Calculated properties

1. AIS (AgInS₂) (Pna2₁, No. 33), interstitial hydrogen: DFT-HSE06 (+/0) level relative to the valence band maximum 1.58 eV, donor ionization energy (+/0) 0.02 eV
2. Sr₂Ca(BO₃)₂ (C2/m, No. 12), (001) facet, top layer Sr, then 2 O, from the bulk band edges: DFT-HSE06 conduction band minimum below the vacuum level -0.1 eV
3. MgGeP2 (I-42d): DFT-r2SCAN ΔH_f -0.4 eV atom⁻¹
4. Ba₆Y₂Ti₄O₁₇ (P6₃/mmc, No. 194), (101̄0) facet, top layer Ba₂O₄ (out of Ba₄Ti₄O₆), then 2 O, Ba₂Ti₄O₂ (out of Ba₄Ti₄O₆) and 8 O: DFT-r2SCAN calculated E_g,surf 0.92 eV